Simulation summary

According to r2SCAN ΔSCF on r2SCAN+rVV10 geometries, an O atom (in C3H7O; bonded to C, and to Zn of the surface; accepting 2 H bonds from O) of reacted iPrOH (split into C3H7O (on Zn) and H (on O)) on hydroxylated w-ZnO(0001) with a bridging OH coverage of 5.6 nm⁻² (adsorbate coverage of 0.92 per nm²) (remark: the slab has an unscreened polarization field; other products may be lower) has a final-state contribution to the O 1s core-level shift relative to the substrate peak of 0.91 eV. According to harmonic transition-state theory on r2SCAN+rVV10//rev-vdW-DF2, the reaction Rh(EtCp)(cod)* → Rh(cyclo[CH2CH2CHCHCH2CHCHCH])(EtCp)* + H* on Rh(211) precovered with 11.2 H per nm² (1.78 nm² cell, cod: 1,5-cyclooctadiene) (remark: the same calculation in rev-vdW-DF2 missed its lab check on clean surfaces' barriers; an adsorbate's ring lies on the surface, and has nearly left its metal; the barrier may be too high, as the path starts above the reactants' lowest state; the slab's lower magnetic state isn't used; may be too fast, as any rise to the separated fragments isn't counted) has a log10 of the forward rate coefficient in s⁻¹ at 200 °C of 4.5, a log10 of the forward rate coefficient in s⁻¹ at 300 °C of 5.9 and a log10 of the forward rate coefficient in s⁻¹ at 400 °C of 7.0. At the r2SCAN ΔSCF on r2SCAN+rVV10 geometries level, a C atom (bonded to H and 2 C, and to N of the surface) of intact adsorbed Ru(EtCp)2 on bare, unpassivated (101̄0) AlN (adsorbate coverage of 0.59 per nm²) (remark: its lab check passed, but had no case like this; partly dissociated, with a bond stretched by over 18%) shows a binding energy Eb of the carbon 1s level with respect to the vacuum level of the surface without adsorbates (calibrated to one measured line) of 290.73 eV. At the optB88-vdW//rev-vdW-DF2 level, CHOH(ads) on CO-precovered Mo(321) with a CO areal density of 9.0 × 10^14 cm⁻² (slab cell with a surface area of 1.11 nm²) (remark: the same calculation in rev-vdW-DF2 missed its lab check on clean surfaces; the layer rearranges into a higher form than its reference, and a lower one may exist; the layer has a lower arrangement that the search missed; the search may have missed a lower arrangement of the layer) shows a formation energy referenced to gas-phase CH₄, H₂O and H₂ of 1.25 eV and an E_ads − E_ads(clean surface), positive if weaker of 0.32 eV. According to r2SCAN+rVV10, the reaction Sn-O + HF → Sn-F + H-O of one molecule with one Sn-O bond in amorphous-phase ZnSnO₃ (in the transition state of attack at Sn bonded to 6 O, leaving O bonded to 3 Sn at 109° and 144° to the reacting bond, a single 2.05 Å bond selected for low TS energy) (remark: a learned potential made the glass; the attacked bond doesn't fully break) has a QTAIM charge of the attacked Sn center of 2.54 e, a net Bader charge on the departing O of -1.33 e, a Bader charge on the F atom of the molecule of -0.79 e and a Bader effective charge of the H atom that undergoes transfer of 0.67 e. According to hybrid DFT (HSE06), interstitial C in monoclinic ZrO2 [P21/c] (net spin 1 μB at charge -3 and 0 μB at charge -4, in a metastable form at charge -3) (remark: one charge is never the lowest (negative U); the same atoms are lower as another defect; the host also self-traps holes; such energies were too low in their lab check) has a vertical PL energy, valence band hole captured by the defect at q = -4 of 2.16 eV and a vertical photoionisation energy for hole release from charge state -3 of 4.79 eV. At the HSE06 on r2SCAN geometries level, a Zn atom (bonded to 4 O; 3.78 Å from the defect) at an O vacancy (charge 0; the missing O was bonded to 2 Ga and 2 Zn; nearest metals Ga at 1.5 Å, Zn at 1.6 Å, Zn at 2.3 Å, Ga at 2.7 Å and Ga at 3.5 Å) in amorphous mixed oxide of indium, gallium and zinc in the atomic proportions 1:3:6 (remark: such values missed their lab check; a learned potential made the glass) shows a ⁶⁷Zn quadrupolar coupling constant C_Q of -14.6 MHz. At the rev-vdW-DF2 level, the transition state of nitrogen in-diffusion at the Si–Ti-terminated Ti₅Si₃(0001) surface (between the most stable absorbed states of N at depths ≤ 2.15 Å and 2.15–4.3 Å, at 2.1 atoms/nm²) shows a z(N) − z(top atoms of clean surface) of -2.56 Å, a nearest N–Ti separation of 1.88 Å and an atoms-in-molecules (AIM) charge of nitrogen of -1.55 e. At the HISS level, vanadium (V, which isn't a vacancy) on Ti's site in rutile TiO2 [P42/mnm] (net spin 0 μB at charge +1 and 1 μB at charge 0) (remark: depends on the cell's size; from an extrapolated curve; such barriers missed their lab check, and real ones can be far lower) shows an electron capture barrier Eb (classical, CCD, initial charge state q = +1) of 0.19 eV. According to rev-vdW-DF2 on r2SCAN+rVV10 geometries, the reaction Si-O + CH3OH → Si-OCH3 + H-O of one molecule with one Si-O bond in organosilicate glass (SiCOH) with 25% of its bridges as Si-CH₂-Si (Si₃₂C₁₆O₄₈H₃₂ model) (single typical site: bond length 1.62 Å, Si under attack with 3 O and 1 C neighbors, departing O with 2 Si neighbors and a bond angle of 143°) (remark: the same calculation in r2SCAN+rVV10 missed its lab check on reaction energies; the glass is a bond-switching model; other bonds change too) has a ΔEr with respect to the isolated gas molecule and the empty glass host (exothermic if < 0) of 1.15 eV. According to RPBE on rescaled rev-vdW-DF2 geometries, F diffusing outward at the Ir(111) surface (the most weakly bound atom of an adsorbed layer of 10.3 F atoms/nm² (6 per cell), with the others left on the surface, from its most stable site 2.15 to 4.3 Å deep to that on the surface) (remark: not checked against measurements; the saddle leads to a state with a displaced host atom; not the effective barrier, as the route passes a lower minimum that would trap the atom) has an energy of the saddle point relative to the starting site, without zero-point energy of -0.03 eV. At the r2SCAN+rVV10 level, the reaction AlCl3(g) → AlCl2* + Cl* (dissociative adsorption; the two halves go to the two atoms of one dimer) at whichever two nearby dimer atoms give the lowest path (bare Ge and bare Ge) on 2×1-reconstructed clean Ge(001) (in-plane supercell area 2.56 nm²) shows a change in zero-point energy on adsorption, before reaction of 0.03 eV and a ZPE contribution to the overall reaction energy, from the separated reactants to the product of 0.02 eV. At the ωB97X-D3(BJ) level, Sn(CH₃)₃(NH₂) + NH₃ → Sn(CH₃)₂(NH₂)₂ + CH₄ (gas-phase protonolysis) shows an entropy of reaction at 298 K and 1 bar of -15.3 J/(mol K) and a ΔZPE of reaction of -0.8 kJ mol⁻¹. At the RPBE//rev-vdW-DF2 level, chlorine transfer to the surface (Ti(CH₃)Cl₃* → Ti(CH₃)Cl₂* + Cl*) on Si-terminated C54-TiSi₂(111) with an initial I adatom density of 5.9 nm⁻² (slab cell with a surface area of 1.36 nm²) (remark: the layer has a lower arrangement that the search missed; any barrier to entering the layer is left out) shows an energy of the activated complex relative to the reactant in the gas phase of 1.11 eV. According to RPBE ΔSCF on r2SCAN+rVV10 geometries, a C atom (in C11H10Co2O5; bonded to O and Co, and to Cu of the surface; C-O 1.17 Å, C-Co 1.84 Å, C-surface Cu 2.05 Å; one of 2 alike) of the adsorbed product of the step CCTBA → CO* + C11H10Co2O5* (CCTBA dissociates at its Co-C bond) on adsorbate-free Cu(111) (adsorbate coverage of 1.14 per nm²) (remark: its lab check passed, but had no case like this; the product may have lower forms) has a C 1s binding energy (referenced to the Fermi level, calibrated to one measured line) of 285.93 eV. According to rev-vdW-DF2, the band of the antisymmetric Si-B stretch of BH2 bonded to two Si (mixed with the motion of the slab's own bonds; one mode per cell) at the reacting site after the step B2H6(g) → BH3* + BH3(g) (at the two atoms of one dimer (bare Si and bare Si)) on (2×1)-reconstructed Si₀.₂₅Ge₀.₇₅(001) surface terminated with hydrogen except at the reaction site (2.5 nm² per periodic cell) (remark: the product may have lower forms) has an average length of the stretching bonds of 2.247 Å.